First-principles data

Calculations on amorphous In91Sn9 oxide with r2SCAN (remark: a learned potential made the glass) yield a static relative permittivity of 15.5.
With r2SCAN with HSE06's shift, we obtain for glassy Hf–Pb–O (20 at.% Hf, 20 at.% Pb and 60 at.% O) (remark: a learned potential made the glass) a calculated Tauc-plot optical bandgap of 3.16 eV and a refractive index n at λ = 633 nm of 2.277.
Calculations on glassy Ta–Sc–Hf–O (13.9 at.% Ta, 11.9 at.% Sc, 7.3 at.% Hf and 67 at.% O) with r2SCAN+rVV10 (remark: a learned potential made the glass) yield a density of 7.115 g/cm^3, a modulus of elasticity of 120 GPa, a mean cation coordination number of 6.04, a mean bond length of 2.058 angstrom and an energy of formation ΔEf of -3.44 eV atom⁻¹.
With r2SCAN with HSE06's shift, we obtain for glassy Zr–Nb–O (21.9 at.% Zr, 9.8 at.% Nb and 68.3 at.% O) (remark: a learned potential made the glass) a calculated Tauc-plot optical bandgap of 4.30 eV and a refractive index n at λ = 633 nm of 2.226.
With r2SCAN with HSE06's shift, we obtain for glassy Ta–Mg–O (19.5 at.% Ta, 15.9 at.% Mg and 64.6 at.% O) (remark: a learned potential made the glass) a calculated Tauc-plot optical bandgap of 4.86 eV and a refractive index n at λ = 633 nm of 1.984.
Calculations on glassy Si:H (58 at.% Si and 42 at.% H, ρ = 1.881 g/cm³) with r2SCAN with HSE06's shift (remark: a learned potential made the glass; this method failed a lab check: refractive index) yield a refractive index n at λ = 633 nm of 3.116.
Calculations on glassy Al–Zn–Si–O (24.9 at.% Al, 8 at.% Zn, 7.2 at.% Si and 59.8 at.% O) with r2SCAN with HSE06's shift (remark: a learned potential made the glass) yield a calculated Tauc-plot optical bandgap of 4.83 eV and a refractive index n at λ = 633 nm of 1.677.
With r2SCAN with HSE06's shift, we obtain for glassy Si–Y–O–N (22.9 at.% Si, 14.6 at.% Y, 51.8 at.% O and 10.6 at.% N) (remark: a learned potential made the glass) a calculated Tauc-plot optical bandgap of 5.06 eV and a refractive index n at λ = 633 nm of 1.794.